Computed values

1. O interstitial near the amorphous Al2O3/amorphous InGaZn4O7 interface, at a depth of 5.7 Å in amorphous InGaZn4O7 from interface 1, bonded to 1 Ga + 2 Zn for q = +1 and to 3 Ga for q = -2: HSE06 (remark: one site in one model; the defect moves or rebonds away from this site; this method missed its lab check; includes rebonding) vertical level above valence band of amorphous InGaZn4O7 (charge +1 to 0) 2.79 eV, relaxation energy after the vertical transition (charge +1 to 0) 1.66 eV, mass-weighted displacement ΔQ between the charge states (+1/0) 6.9 amu^½ Å